{"formula": "clean Cu(111) surface", "case": "surface Cu atom (bonded to 9 Cu, and to F of the adsorbate; 0.1 Å above the adsorbate-free surface's top heavy atom; one of 2 alike) beside intact adsorbed AlF3, at a coverage of 1.14/nm²", "xc": "RPBE ΔSCF on r²SCAN+rVV10 geometries", "remark": "its lab check passed, but had no case like this", "Fermi-referenced Cu 2p3/2 XPS binding energy calibrated to a single measured peak [eV]": 932.49, "Cu 2p3/2 core-level shift with respect to the substrate line [eV]": -0.32}